DFT results

compound & space group & theory & result \\
\hline
As$_{2}$CsRh$_{2}$ & #139 & PBEsol & phonon-limited resistivity at 300 K along the best direction 16.33 μΩ cm; ratio of the highest to the lowest resistivity by direction 5.01; phonon-limited resistivity at 77 K by Ziman's formula 3.72 μΩ cm; rise of the phonon-limited resistivity with temperature at 300 K 0.36 % per K; Drude lifetime of the electrons at 300 K 19.9 fs; plasma energy in PBEsol 3.32 eV \\
PtTe & R-3m & PBEsol & phonon-limited resistivity at 300 K along the best direction 10.48 μΩ cm; ratio of the highest to the lowest resistivity by direction 1.91; phonon-limited resistivity at 77 K by Ziman's formula 2.53 μΩ cm; rise of the phonon-limited resistivity with temperature at 300 K 0.35 % per K; Drude lifetime of the electrons at 300 K 9.8 fs; plasma energy in PBEsol 6.34 eV \\
ordered PaAs$_{0.5}$P$_{0.5}$ & #166 & PBEsol & phonon-limited resistivity at 300 K along the best direction 11.66 μΩ cm; ratio of the highest to the lowest resistivity by direction 1.23; phonon-limited resistivity at 77 K by Ziman's formula 2.23 μΩ cm; rise of the phonon-limited resistivity with temperature at 300 K 0.36 % per K; Drude lifetime of the electrons at 300 K 54.3 fs; plasma energy in PBEsol 2.69 eV \\
Be$_{2}$CoNi & #225 & PBEsol & phonon-limited resistivity at 300 K along the best direction 3.72 μΩ cm; ratio of the highest to the lowest resistivity by direction 1.00; resistivity at 300 K of a square wire 8 nm wide 14.2 μΩ cm \\
C$_{2}$CoLu & #129 & PBEsol & phonon-limited resistivity at 300 K along the best direction 12.41 μΩ cm; ratio of the highest to the lowest resistivity by direction 1.68; resistivity at 300 K of a square wire 8 nm wide 30.0 μΩ cm \\
Li2ZnGa & F-43m & PBEsol & phonon-limited resistivity at 300 K along the best direction 6.74 μΩ cm; ratio of the highest to the lowest resistivity by direction 1.00; phonon-limited resistivity at 77 K by Ziman's formula 0.92 μΩ cm; rise of the phonon-limited resistivity with temperature at 300 K 0.38 % per K; Drude lifetime of the electrons at 300 K 13.6 fs; plasma energy in PBEsol 7.32 eV \\
Au$_{5}$Li & #189 & PBEsol & phonon-limited resistivity at 300 K along the best direction 5.37 μΩ cm; ratio of the highest to the lowest resistivity by direction 1.02; phonon-limited resistivity at 77 K by Ziman's formula 1.12 μΩ cm; rise of the phonon-limited resistivity with temperature at 300 K 0.35 % per K; Drude lifetime of the electrons at 300 K 18.6 fs; plasma energy in PBEsol 6.97 eV \\
Li2PdPt & P63/mmc & PBEsol & phonon-limited resistivity at 300 K along the best direction 3.18 μΩ cm; ratio of the highest to the lowest resistivity by direction 3.66; resistivity at 300 K of a square wire 8 nm wide 7.8 μΩ cm \\
LiRhSb & #129 & r²SCAN & phonon-limited resistivity at 300 K along the best direction 41.55 μΩ cm \\
Th2CuSi3 & P-6m2 & PBEsol & phonon-limited resistivity at 300 K along the best direction 11.11 μΩ cm; ratio of the highest to the lowest resistivity by direction 3.62; phonon-limited resistivity at 77 K by Ziman's formula 1.91 μΩ cm; rise of the phonon-limited resistivity with temperature at 300 K 0.39 % per K; Drude lifetime of the electrons at 300 K 18.6 fs; plasma energy in PBEsol 4.24 eV \\
NbRh & #123 & PBEsol & phonon-limited resistivity at 300 K along the best direction 12.80 μΩ cm; ratio of the highest to the lowest resistivity by direction 1.12; phonon-limited resistivity at 77 K by Ziman's formula 2.42 μΩ cm; rise of the phonon-limited resistivity with temperature at 300 K 0.35 % per K; Drude lifetime of the electrons at 300 K 6.0 fs; plasma energy in PBEsol 7.70 eV \\
GeHfPd & #189 & PBEsol & phonon-limited resistivity at 300 K along the best direction 101.27 μΩ cm; ratio of the highest to the lowest resistivity by direction 1.81; phonon-limited resistivity at 77 K by Ziman's formula 27.55 μΩ cm; rise of the phonon-limited resistivity with temperature at 300 K 0.35 % per K; Drude lifetime of the electrons at 300 K 14.8 fs; plasma energy in PBEsol 1.51 eV \\
CaP$_{2}$Ru$_{2}$ & #139 & PBEsol & phonon-limited resistivity at 300 K along the best direction 12.44 μΩ cm; ratio of the highest to the lowest resistivity by direction 1.43; phonon-limited resistivity at 77 K by Ziman's formula 1.85 μΩ cm; rise of the phonon-limited resistivity with temperature at 300 K 0.39 % per K; Drude lifetime of the electrons at 300 K 17.6 fs; plasma energy in PBEsol 4.22 eV \\
CaOs2Si2 & I4/mmm & PBEsol & phonon-limited resistivity at 300 K along the best direction 15.12 μΩ cm; ratio of the highest to the lowest resistivity by direction 5.04; phonon-limited resistivity at 77 K by Ziman's formula 3.17 μΩ cm; rise of the phonon-limited resistivity with temperature at 300 K 0.37 % per K; Drude lifetime of the electrons at 300 K 17.2 fs; plasma energy in PBEsol 3.71 eV \\
FIrLi$_{2}$ & #166 & PBEsol & phonon-limited resistivity at 300 K along the best direction 9.58 μΩ cm; ratio of the highest to the lowest resistivity by direction 1268.5; phonon-limited resistivity at 77 K by Ziman's formula 2.45 μΩ cm; rise of the phonon-limited resistivity with temperature at 300 K 0.36 % per K; Drude lifetime of the electrons at 300 K 10.8 fs; plasma energy in PBEsol 5.62 eV \\
Al$_{3}$MgRh$_{4}$ & #229 & PBEsol & phonon-limited resistivity at 300 K along the best direction 2.97 μΩ cm; ratio of the highest to the lowest resistivity by direction 1.00; resistivity at 300 K of a square wire 8 nm wide 27.9 μΩ cm \\
Ga$_{2}$ISr$_{2}$ & #166 & PBEsol & phonon-limited resistivity at 300 K along the best direction 63.35 μΩ cm; ratio of the highest to the lowest resistivity by direction 2.29; phonon-limited resistivity at 77 K by Ziman's formula 15.71 μΩ cm; rise of the phonon-limited resistivity with temperature at 300 K 0.35 % per K; Drude lifetime of the electrons at 300 K 13.3 fs; plasma energy in PBEsol 2.17 eV \\
MgN$_{4}$Zr$_{3}$ & #221 & PBEsol & phonon-limited resistivity at 300 K along the best direction 13.51 μΩ cm; ratio of the highest to the lowest resistivity by direction 1.00; resistivity at 300 K of a square wire 8 nm wide 22.5 μΩ cm \\
Na$_{2}$PPt & #160 & r²SCAN & phonon-limited resistivity at 300 K along the best direction 20.79 μΩ cm; ratio of the highest to the lowest resistivity by direction 62.40; phonon-limited resistivity at 77 K by Ziman's formula in r2SCAN 5.77 μΩ cm; rise of the phonon-limited resistivity with temperature at 300 K in r2SCAN 0.357 % per K; Drude lifetime of the electrons at 300 K in r2SCAN 6.6 fs; plasma energy in r2SCAN 4.88 eV \\
H$_{3}$Li$_{3}$Pd & #123 & r²SCAN & phonon-limited resistivity at 300 K along the best direction 10.90 μΩ cm; ratio of the highest to the lowest resistivity by direction 100.15; phonon-limited resistivity at 77 K by Ziman's formula in r2SCAN 1.10 μΩ cm; rise of the phonon-limited resistivity with temperature at 300 K in r2SCAN 0.583 % per K; Drude lifetime of the electrons at 300 K in r2SCAN 48.2 fs; plasma energy in r2SCAN 2.50 eV \\
Au$_{2}$BaH & #187 & PBEsol & phonon-limited resistivity at 300 K along the best direction 14.26 μΩ cm; ratio of the highest to the lowest resistivity by direction 8.91; phonon-limited resistivity at 77 K by Ziman's formula 4.43 μΩ cm; rise of the phonon-limited resistivity with temperature at 300 K 0.362 % per K; Drude lifetime of the electrons at 300 K 18.9 fs; plasma energy in PBEsol 3.57 eV \\
cubic perovskite BaNbO$_{3}$ & - & PBEsol & phonon-limited resistivity at 300 K along the best direction 8.47 μΩ cm; ratio of the highest to the lowest resistivity by direction 1.00; phonon-limited resistivity at 77 K by Ziman's formula 0.47 μΩ cm; rise of the phonon-limited resistivity with temperature at 300 K 0.50 % per K; Drude lifetime of the electrons at 300 K 25.4 fs; plasma energy in PBEsol 4.77 eV \\
Ni3Cd2S2 & R-3m & PBEsol & phonon-limited resistivity at 300 K along the best direction 12.39 μΩ cm; ratio of the highest to the lowest resistivity by direction 2.95; phonon-limited resistivity at 77 K by Ziman's formula 2.58 μΩ cm; rise of the phonon-limited resistivity with temperature at 300 K 0.37 % per K; Drude lifetime of the electrons at 300 K 22.0 fs; plasma energy in PBEsol 3.74 eV \\
CuZn$_{3}$ & #194 & r²SCAN & phonon-limited resistivity at 300 K along the best direction 3.58 μΩ cm \\
BePt$_{4}$Zn$_{2}$ & #123 & PBEsol & phonon-limited resistivity at 300 K along the best direction 4.64 μΩ cm; ratio of the highest to the lowest resistivity by direction 1.20; phonon-limited resistivity at 77 K by Ziman's formula 0.92 μΩ cm; rise of the phonon-limited resistivity with temperature at 300 K 0.36 % per K; Drude lifetime of the electrons at 300 K 24.1 fs; plasma energy in PBEsol 6.43 eV \\
rock salt InTe & - & r²SCAN & phonon-limited resistivity at 300 K along the best direction 24.70 μΩ cm; ratio of the highest to the lowest resistivity by direction 1.00; phonon-limited resistivity at 77 K by Ziman's formula in r2SCAN 5.49 μΩ cm; rise of the phonon-limited resistivity with temperature at 300 K in r2SCAN 0.34 % per K; Drude lifetime of the electrons at 300 K in r2SCAN 4.5 fs; plasma energy in r2SCAN 6.62 eV \\
Sc2H3 & P-4m2 & PBEsol & phonon-limited resistivity at 300 K along the best direction 24.73 μΩ cm; ratio of the highest to the lowest resistivity by direction 1.18; phonon-limited resistivity at 77 K by Ziman's formula 2.85 μΩ cm; rise of the phonon-limited resistivity with temperature at 300 K 0.42 % per K; Drude lifetime of the electrons at 300 K 19.1 fs; plasma energy in PBEsol 3.13 eV \\
LuRu & #221 & PBEsol & phonon-limited resistivity at 300 K along the best direction 8.66 μΩ cm; ratio of the highest to the lowest resistivity by direction 1.00; phonon-limited resistivity at 77 K by Ziman's formula 1.58 μΩ cm; rise of the phonon-limited resistivity with temperature at 300 K 0.35 % per K; Drude lifetime of the electrons at 300 K 10.7 fs; plasma energy in PBEsol 7.25 eV \\
BaLiSn$_{3}$ & #107 & PBEsol & phonon-limited resistivity at 300 K along the best direction 20.23 μΩ cm; ratio of the highest to the lowest resistivity by direction 12.10; phonon-limited resistivity at 77 K by Ziman's formula 6.53 μΩ cm; rise of the phonon-limited resistivity with temperature at 300 K 0.34 % per K; Drude lifetime of the electrons at 300 K 8.2 fs; plasma energy in PBEsol 4.52 eV \\
BiTeTh & #129 & PBEsol & phonon-limited resistivity at 300 K along the best direction 11.14 μΩ cm; ratio of the highest to the lowest resistivity by direction 14.26; phonon-limited resistivity at 77 K by Ziman's formula 3.46 μΩ cm; rise of the phonon-limited resistivity with temperature at 300 K 0.34 % per K; Drude lifetime of the electrons at 300 K 15.6 fs; plasma energy in PBEsol 4.41 eV \\
Zr2Rh & I4/mcm & PBEsol & phonon-limited resistivity at 300 K along the best direction 111.94 μΩ cm; ratio of the highest to the lowest resistivity by direction 1.15; phonon-limited resistivity at 77 K by Ziman's formula 24.37 μΩ cm; rise of the phonon-limited resistivity with temperature at 300 K 0.35 % per K; Drude lifetime of the electrons at 300 K 2.8 fs; plasma energy in PBEsol 3.77 eV \\
Ba3Ir4Si4 & I-43m & PBEsol & phonon-limited resistivity at 300 K along the best direction 80.90 μΩ cm; ratio of the highest to the lowest resistivity by direction 1.00; phonon-limited resistivity at 77 K by Ziman's formula 14.01 μΩ cm; rise of the phonon-limited resistivity with temperature at 300 K 0.36 % per K; Drude lifetime of the electrons at 300 K 7.1 fs; plasma energy in PBEsol 2.91 eV \\